With rev-vdW-DF2, we obtain for solid Cr(C10H21O)3O (C10H21O has SMILES CC(C)(C)C(C)([O-])C(C)(C)C) (molecular crystal, space group C2/c, 4 formula units per primitive cell) a mean Cr-O bond length of 1.724 Å, a shortest intermolecular O-H contact of 2.44 Å, a shortest intermolecular C-H contact of 2.77 Å and a shortest intermolecular H-H contact of 2.23 Å.